trigonal V3MnAl2C2 (No. 156) | PET-OMat-S (machine-learned potential) | bulk modulus 158 GPa